Calculated properties

Crystal	Case	Theory	Remark	Reaction barrier measured from the adsorbed initial state [eV]	Transition-state energy minus the sum of the isolated reactant energies [eV]	Reverse activation energy [eV]
β-Si3N4(0001) (OH: 6.0 nm⁻², NH: 6.0 nm⁻²)	etch step (*N)2(*NH)Si(OH) + H2O(g) → (*N)(*NH)Si(OH)2 + *NH (H2O breaking the Si-N back bond (to *N)), cell area 1.50 nm²	RPBE//r2SCAN+rVV10	r2SCAN+rVV10 missed its lab check on barriers; the surface is metastable, as it has a lower form	2.12	1.89	0.52